First-principles data

r2SCAN predicts that CaCu6In6 [Immm] has a shear modulus G of 48 GPa and a tensile modulus of 122 GPa.